Relaxed structures from a DFT study of C on B's site at the perfect screw dislocation in BN (F-43m)

They can include metastable forms and reference structures, such as a clean host or a free molecule. Learned potentials proposed many of the starting structures, and made any amorphous part.

The defect in the perfect supercell (B287CN288, charge -1), relaxed in r2SCAN:
576
Lattice="13.2641 -12.5055 0 13.2641 12.5055 0 0 0 10.2107" pbc="T T T"
N 13.261 -10.944 0
B 14.735 -10.421 0
N 10.315 -8.857 0.001
N 14.735 -8.859 0
B 11.788 -8.338 0.001
B 16.211 -8.335 0.001
N 7.369 -6.772 0
N 11.788 -6.774 0.001
N 16.208 -6.775 0.002
B 8.842 -6.252 0
B 13.262 -6.253 0.001
B 17.686 -6.242 0.006
N 8.842 -4.688 0
N 13.261 -4.69 0.002
N 17.665 -4.688 0.019
B 10.315 -4.168 0
B 14.737 -4.17 0.004
B 19.185 -4.147 0.026
N 10.315 -2.605 0
N 14.735 -2.606 0.003
N 19.125 -2.581 0.018
B 11.79 -2.084 0
B 16.211 -2.086 0.006
B 20.621 -2.115 0.026
N 11.791 -0.522 -0.001
N 16.21 -0.521 0.004
N 20.624 -0.504 0.019
B 13.266 -0.001 0
B 17.687 0 0.006
B 22.097 -0.005 0.005
N 4.42 1.565 -0.001
N 17.685 1.565 0.003
N 22.106 1.565 0.002
B 14.74 2.083 -0.001
B 19.16 2.085 0.003
B 23.577 2.082 0.001
N 19.159 3.65 0.001
B 20.633 4.169 0.001
N 8.827 7.826 0.019
B 12.524 -10.423 1.276
N 12.525 -8.858 1.277
N 16.946 -8.858 1.277
B 9.578 -8.337 1.277
B 13.999 -8.337 1.277
N 9.578 -6.773 1.277
N 13.997 -6.775 1.278
N 18.418 -6.776 1.279
B 6.632 -6.252 1.276
B 11.052 -6.253 1.277
B 15.473 -6.253 1.279
B 19.892 -6.248 1.287
N 6.632 -4.688 1.275
N 11.051 -4.689 1.277
N 15.465 -4.69 1.284
N 19.876 -4.703 1.314
B 8.105 -4.167 1.276
B 12.526 -4.169 1.278
B 16.942 -4.17 1.285
B 21.344 -4.151 1.27
N 3.684 -2.605 1.274
N 8.105 -2.604 1.276
N 12.525 -2.606 1.278
N 16.938 -2.603 1.288
N 21.375 -2.583 1.313
B 5.157 -2.082 1.275
B 9.579 -2.083 1.276
B 14.001 -2.085 1.279
B 18.412 -2.077 1.286
B 22.837 -2.083 1.287
N 0.735 -0.522 1.275
N 5.157 -0.519 1.275
N 9.58 -0.52 1.275
N 14.001 -0.522 1.277
N 18.417 -0.513 1.288
N 22.843 -0.518 1.279
B 2.207 0 1.275
B 6.631 0.004 1.275
B 11.054 0.001 1.274
B 15.476 -0.001 1.279
B 19.894 0.006 1.285
B 24.313 -0.002 1.276
N 2.208 1.563 1.276
N 6.632 1.565 1.274
N 11.055 1.562 1.272
N 15.476 1.563 1.277
N 19.893 1.572 1.284
N 24.316 1.563 1.277
B 3.683 2.086 1.276
B 8.107 2.089 1.273
B 12.529 2.084 1.273
B 16.95 2.084 1.278
B 21.368 2.085 1.279
N 8.107 3.65 1.272
N 12.531 3.645 1.27
N 16.95 3.648 1.276
N 21.369 3.65 1.278
B 5.158 4.172 1.276
B 9.58 4.176 1.266
B 14.003 4.167 1.272
B 18.423 4.169 1.277
N 9.579 5.74 1.262
N 14.005 5.73 1.27
N 18.423 5.733 1.275
B 11.051 6.254 1.264
B 15.475 6.252 1.272
N 11.045 7.814 1.262
N 15.476 7.815 1.272
B 12.52 8.334 1.266
B 16.947 8.338 1.273
N 12.525 9.898 1.272
B 13.997 10.419 1.273
N 8.844 1.563 2.549
B 10.319 2.086 2.547
N 10.32 3.646 2.543
N 14.741 3.646 2.549
B 11.793 4.168 2.544
N 11.795 5.728 2.541
N 16.215 5.731 2.549
B 8.845 6.26 2.546
B 13.265 6.251 2.544
N 13.266 7.813 2.542
B 10.31 8.332 2.546
B 14.737 8.335 2.546
N 14.738 9.899 2.549
N 13.262 -10.943 2.553
B 14.735 -10.421 2.553
N 10.315 -8.857 2.553
N 14.735 -8.859 2.553
B 11.788 -8.338 2.553
B 16.21 -8.336 2.554
N 7.369 -6.772 2.553
N 11.788 -6.774 2.554
N 16.208 -6.775 2.556
B 8.842 -6.252 2.553
B 13.262 -6.253 2.555
B 17.685 -6.251 2.557
N 8.841 -4.688 2.553
N 13.26 -4.69 2.556
N 17.676 -4.69 2.565
B 5.894 -4.167 2.551
B 10.315 -4.168 2.553
B 14.735 -4.17 2.558
B 19.155 -4.176 2.57
N 5.894 -2.604 2.551
N 10.315 -2.605 2.553
N 14.733 -2.606 2.558
N 19.155 -2.603 2.564
N 23.584 -2.607 2.553
B 2.945 -2.084 2.55
B 7.368 -2.082 2.552
B 11.79 -2.084 2.553
B 16.21 -2.086 2.56
B 20.637 -2.079 2.57
N 2.946 -0.521 2.551
N 7.368 -0.519 2.551
N 11.791 -0.522 2.551
N 16.21 -0.52 2.558
N 20.63 -0.513 2.564
N 25.053 -0.522 2.552
B 4.42 0.002 2.551
B 8.843 0.003 2.551
B 13.266 -0.001 2.553
B 17.686 0.001 2.559
B 22.105 -0.001 2.557
N 4.42 1.564 2.552
N 13.267 1.561 2.55
N 17.685 1.566 2.557
N 22.106 1.566 2.555
B 5.895 2.088 2.552
B 14.74 2.083 2.552
B 19.159 2.087 2.557
B 23.579 2.083 2.554
N 5.895 3.648 2.552
N 19.159 3.651 2.555
B 7.372 4.172 2.551
B 16.213 4.168 2.551
B 20.633 4.17 2.554
N 7.371 5.728 2.553
B 17.686 6.253 2.551
N 8.843 7.815 2.561
N 17.687 7.817 2.55
B 11.788 10.416 2.551
B 13.26 12.503 2.552
B 12.525 -10.423 3.829
N 12.525 -8.858 3.83
N 16.947 -8.858 3.829
B 9.578 -8.337 3.83
B 13.999 -8.337 3.83
N 9.578 -6.773 3.83
N 13.998 -6.774 3.831
N 18.422 -6.775 3.832
B 6.632 -6.252 3.829
B 11.052 -6.253 3.83
B 15.474 -6.253 3.833
N 6.632 -4.688 3.828
N 11.051 -4.689 3.83
N 15.471 -4.691 3.835
N 19.896 -4.692 3.839
B 8.105 -4.167 3.829
B 12.526 -4.169 3.832
B 16.948 -4.17 3.838
B 21.38 -4.176 3.829
N 3.684 -2.604 3.826
N 8.105 -2.604 3.828
N 12.525 -2.606 3.831
N 16.946 -2.606 3.837
N 21.371 -2.605 3.839
B 5.157 -2.082 3.827
B 9.579 -2.083 3.829
B 14.001 -2.085 3.832
B 18.426 -2.087 3.837
B 22.844 -2.09 3.833
N 0.736 -0.522 3.827
N 5.157 -0.52 3.828
N 9.579 -0.521 3.827
N 14.001 -0.522 3.831
N 18.422 -0.52 3.837
N 22.844 -0.521 3.832
B 2.208 0 3.828
B 6.631 0.003 3.828
B 11.055 0 3.826
B 15.476 -0.001 3.832
B 19.897 0 3.837
B 24.315 -0.003 3.83
N 2.209 1.563 3.829
N 6.632 1.564 3.827
N 11.056 1.559 3.823
N 15.476 1.563 3.83
N 19.895 1.566 3.835
N 24.316 1.563 3.83
B 3.683 2.086 3.829
B 8.107 2.087 3.826
B 12.53 2.083 3.825
B 16.95 2.084 3.831
B 21.369 2.084 3.832
N 8.109 3.645 3.825
N 12.532 3.643 3.821
N 16.95 3.648 3.829
N 21.369 3.649 3.831
B 5.16 4.171 3.83
B 9.585 4.167 3.82
B 14.004 4.167 3.823
B 18.423 4.169 3.83
N 9.588 5.723 3.814
N 14.007 5.729 3.821
N 18.423 5.733 3.829
B 11.058 6.249 3.817
B 6.637 6.254 3.833
B 15.476 6.252 3.824
N 11.064 7.811 3.814
N 15.479 7.815 3.822
B 12.53 8.332 3.82
B 16.948 8.338 3.825
N 12.53 9.898 3.825
B 13.999 10.419 3.826
N 13.262 -10.943 5.105
B 14.736 -10.421 5.105
N 10.315 -8.858 5.106
N 14.736 -8.858 5.106
B 11.789 -8.338 5.106
B 16.211 -8.336 5.107
N 7.368 -6.772 5.106
N 11.788 -6.774 5.107
N 16.21 -6.774 5.108
B 8.841 -6.252 5.106
B 13.263 -6.253 5.108
B 17.689 -6.252 5.11
N 8.841 -4.688 5.105
N 13.262 -4.69 5.108
N 17.686 -4.691 5.113
B 5.894 -4.167 5.104
B 10.315 -4.168 5.106
B 14.739 -4.17 5.11
B 19.172 -4.173 5.117
N 5.894 -2.604 5.104
N 10.315 -2.605 5.106
N 14.737 -2.606 5.11
N 19.161 -2.608 5.114
N 23.585 -2.61 5.102
B 2.946 -2.084 5.103
B 7.368 -2.082 5.104
B 11.79 -2.084 5.106
B 16.214 -2.087 5.111
B 20.641 -2.096 5.117
N 2.947 -0.52 5.104
N 7.368 -0.52 5.104
N 11.79 -0.522 5.105
N 16.212 -0.522 5.11
N 20.634 -0.522 5.113
N 25.054 -0.522 5.104
B 4.42 0.002 5.104
B 8.843 0.002 5.104
B 13.265 -0.001 5.106
B 17.688 -0.002 5.111
B 22.107 -0.005 5.11
N 4.42 1.564 5.105
N 8.844 1.561 5.102
N 13.266 1.561 5.103
N 17.686 1.563 5.109
N 22.106 1.564 5.108
B 5.895 2.088 5.104
B 10.32 2.082 5.099
B 14.739 2.083 5.105
B 19.16 2.083 5.11
B 23.579 2.082 5.107
N 5.896 3.647 5.104
N 10.325 3.635 5.092
N 14.741 3.646 5.102
N 19.16 3.649 5.107
B 7.374 4.172 5.103
B 11.795 4.165 5.095
B 16.213 4.168 5.104
B 20.633 4.168 5.107
N 7.374 5.728 5.102
N 11.803 5.723 5.09
N 16.214 5.732 5.102
B 8.856 6.249 5.093
B 13.269 6.25 5.095
B 17.685 6.254 5.104
N 8.853 7.808 5.071
N 13.278 7.813 5.092
N 17.686 7.817 5.103
B 10.324 8.325 5.093
B 14.74 8.335 5.098
N 14.74 9.9 5.101
B 11.788 10.415 5.103
B 13.261 12.503 5.105
B 12.524 -10.423 6.382
N 12.525 -8.858 6.382
N 16.947 -8.858 6.382
B 9.578 -8.338 6.383
B 14 -8.337 6.383
N 9.578 -6.773 6.382
N 13.999 -6.774 6.384
N 18.423 -6.774 6.383
B 6.631 -6.252 6.381
B 11.052 -6.253 6.383
B 15.477 -6.253 6.385
N 6.631 -4.688 6.381
N 11.051 -4.689 6.383
N 15.476 -4.691 6.387
N 19.906 -4.694 6.385
B 8.104 -4.167 6.381
B 12.527 -4.169 6.384
B 16.956 -4.17 6.391
B 21.415 -4.201 6.397
N 3.684 -2.604 6.38
N 8.105 -2.604 6.381
N 12.526 -2.606 6.383
N 16.95 -2.607 6.389
N 21.377 -2.615 6.385
B 5.156 -2.082 6.38
B 9.579 -2.083 6.381
B 14.002 -2.085 6.384
B 18.429 -2.09 6.389
B 22.843 -2.097 6.385
N 0.736 -0.522 6.38
N 5.157 -0.52 6.381
N 9.579 -0.521 6.381
N 14.001 -0.522 6.383
N 18.424 -0.523 6.388
N 22.844 -0.523 6.383
B 2.208 0 6.381
B 6.631 0.003 6.381
B 11.054 0.001 6.38
B 15.477 -0.001 6.385
B 19.9 -0.008 6.391
B 24.314 -0.005 6.382
N 2.209 1.563 6.381
N 6.632 1.564 6.38
N 11.056 1.561 6.378
N 15.476 1.563 6.382
N 19.897 1.562 6.387
N 24.316 1.563 6.382
B 3.683 2.087 6.381
B 8.107 2.088 6.379
B 12.529 2.084 6.379
B 16.95 2.084 6.383
B 21.37 2.081 6.385
N 8.11 3.644 6.376
N 12.531 3.644 6.376
N 16.95 3.648 6.381
N 21.369 3.648 6.383
B 5.161 4.173 6.382
B 9.589 4.166 6.366
B 14.002 4.168 6.377
B 18.423 4.169 6.382
N 9.599 5.7 6.351
N 14.005 5.729 6.375
N 18.423 5.733 6.381
B 11.06 6.248 6.362
B 6.643 6.257 6.385
B 15.475 6.252 6.378
N 11.089 7.807 6.351
N 15.478 7.815 6.377
B 12.532 8.329 6.366
B 16.947 8.338 6.379
N 12.531 9.897 6.376
B 13.998 10.419 6.378
N 8.924 7.758 7.526
N 11.796 5.728 7.648
B 8.864 6.29 7.625
B 10.288 8.304 7.625
N 13.261 -10.943 7.658
B 14.735 -10.421 7.658
N 10.315 -8.858 7.659
N 14.736 -8.858 7.659
B 11.788 -8.338 7.659
B 16.213 -8.335 7.659
N 7.368 -6.772 7.658
N 11.788 -6.774 7.659
N 16.212 -6.773 7.661
B 8.841 -6.252 7.658
B 13.263 -6.253 7.66
B 17.693 -6.249 7.662
N 8.841 -4.688 7.658
N 13.262 -4.69 7.66
N 17.695 -4.69 7.669
B 5.894 -4.167 7.657
B 10.315 -4.168 7.659
B 14.739 -4.17 7.662
B 19.184 -4.17 7.657
N 5.894 -2.604 7.657
N 10.315 -2.605 7.658
N 14.736 -2.606 7.661
N 19.163 -2.609 7.666
N 23.581 -2.615 7.651
B 2.945 -2.084 7.656
B 7.368 -2.082 7.657
B 11.79 -2.084 7.659
B 16.213 -2.087 7.663
B 20.642 -2.108 7.657
N 2.946 -0.52 7.657
N 7.368 -0.519 7.657
N 11.79 -0.522 7.658
N 16.212 -0.522 7.661
N 20.636 -0.531 7.669
N 25.051 -0.525 7.657
B 4.42 0.003 7.657
B 8.843 0.003 7.657
B 13.265 0 7.658
B 17.688 -0.001 7.663
B 22.105 -0.01 7.662
N 4.421 1.565 7.657
N 8.844 1.564 7.655
N 13.266 1.562 7.656
N 17.686 1.564 7.66
N 22.105 1.561 7.661
B 5.896 2.09 7.657
B 10.319 2.087 7.654
B 14.739 2.084 7.657
B 19.161 2.083 7.662
B 23.578 2.08 7.659
N 10.321 3.644 7.65
N 14.74 3.646 7.655
N 19.159 3.649 7.659
N 5.897 3.651 7.657
B 7.377 4.18 7.653
B 11.792 4.17 7.651
B 16.212 4.168 7.657
B 20.633 4.168 7.659
N 7.378 5.734 7.651
N 16.213 5.732 7.655
B 13.263 6.251 7.651
B 17.685 6.253 7.657
N 13.269 7.813 7.65
N 17.686 7.817 7.656
B 14.736 8.335 7.654
N 14.738 9.899 7.655
B 11.782 10.409 7.653
B 13.259 12.502 7.657
B 12.523 -10.425 8.934
N 12.524 -8.859 8.935
N 16.949 -8.855 8.935
B 9.578 -8.338 8.935
B 13.999 -8.338 8.935
N 9.578 -6.773 8.935
N 13.998 -6.775 8.936
N 18.429 -6.763 8.937
B 6.631 -6.252 8.934
B 11.052 -6.253 8.935
B 15.475 -6.252 8.937
N 6.632 -4.688 8.934
N 11.051 -4.689 8.935
N 15.471 -4.69 8.938
B 8.105 -4.167 8.934
B 12.526 -4.169 8.936
B 16.953 -4.17 8.948
N 3.684 -2.604 8.932
N 8.105 -2.604 8.934
N 12.526 -2.606 8.935
N 16.944 -2.605 8.939
B 5.156 -2.082 8.933
B 9.579 -2.082 8.934
B 14.001 -2.085 8.937
B 18.417 -2.081 8.949
B 22.843 -2.109 8.925
N 0.734 -0.522 8.933
N 5.157 -0.519 8.933
N 9.579 -0.52 8.933
N 14.001 -0.522 8.935
N 18.42 -0.517 8.939
N 22.835 -0.532 8.936
B 2.207 0 8.933
B 6.631 0.004 8.933
B 11.054 0.001 8.933
B 15.477 -0.001 8.937
B 19.898 -0.004 8.948
B 24.31 -0.009 8.934
N 2.209 1.564 8.934
N 6.632 1.566 8.933
N 11.055 1.562 8.932
N 15.476 1.563 8.935
N 19.895 1.565 8.937
N 24.314 1.56 8.935
B 3.684 2.088 8.934
B 8.107 2.091 8.931
B 12.529 2.085 8.932
B 16.95 2.084 8.936
B 21.369 2.082 8.937
N 8.108 3.65 8.93
N 12.53 3.646 8.93
N 16.95 3.648 8.934
N 21.369 3.649 8.935
B 5.163 4.178 8.934
B 9.582 4.178 8.923
B 14.002 4.168 8.931
B 18.423 4.169 8.934
N 9.585 5.733 8.921
N 14.004 5.73 8.929
N 18.423 5.733 8.933
B 6.654 6.26 8.925
B 11.049 6.255 8.923
B 15.474 6.252 8.931
N 11.054 7.81 8.921
N 15.476 7.815 8.931
B 12.518 8.331 8.923
B 16.947 8.338 8.932
N 12.525 9.897 8.93
B 13.996 10.418 8.931
N 19.883 -4.679 8.961
N 21.355 -2.598 8.962
C 21.07 -3.957 9.451
B 5.894 -4.167 10.209
N 5.894 -2.603 10.209
N 23.576 -2.61 10.206
B 2.945 -2.084 10.208
B 7.368 -2.082 10.21
N 2.946 -0.52 10.209
N 7.368 -0.519 10.209
N 25.051 -0.524 10.209
B 4.42 0.003 10.209
B 8.843 0.003 10.209
N 8.844 1.565 10.208
N 13.266 1.562 10.209
B 5.896 2.09 10.209
B 10.318 2.088 10.206
N 10.319 3.648 10.204
N 14.741 3.646 10.208
N 5.896 3.651 10.21
B 7.372 4.176 10.206
B 11.792 4.17 10.204
B 16.213 4.168 10.209
N 7.371 5.737 10.206
N 11.794 5.729 10.203
N 16.214 5.732 10.208
B 8.842 6.26 10.183
B 13.263 6.251 10.204
B 17.685 6.253 10.209
N 13.264 7.814 10.203
N 17.686 7.817 10.209
B 10.309 8.334 10.183
B 14.734 8.335 10.206
N 14.736 9.899 10.207
B 11.784 10.415 10.206
B 13.259 12.502 10.209
